Calculated properties

(110)-oriented L10-ordered GaMn surface, thickness t = 11.3 Å by LDA → net magnetic moment 1.4 μB per atom
hcp Co (P6<sub>3</sub>/mmc, #194) by LDA → net magnetic moment 1.5 μB per atom [measured: saturation moment per atom = 1.7 μB (bulk)]
(110)-oriented CuNiCo surface (I4mm, #107), thickness t = 3.5 Å by PBEsol → net magnetic moment 0.8 μB per atom
NiFe<sub>4</sub> (I4/m, #87) by PBEsol → net magnetic moment 2.2 μB per atom [measured: Fe0.8Ni0.2 (alloy): saturation moment per atom = 2.22 μB]
MoV<sub>2</sub>WO<sub>10</sub> (P-4, #81) by PBE → net magnetic moment 0.1 μB per atom
(111)-oriented CuCo<sub>3</sub> surface (Pm-3m, #221), thickness t = 8.2 Å by PW91 → net magnetic moment 1.3 μB per atom
Mn<sub>2</sub>BaP<sub>2</sub>, (101)-oriented film, around 11 angstroms thick, outermost phosphorus swapped out for arsenic by r2SCAN → net magnetic moment 0.9 μB per atom
(100)-oriented FeTiSb<sub>4</sub> surface (I422, #97), thickness t = 10.0 Å by WC → net magnetic moment 0.4 μB per atom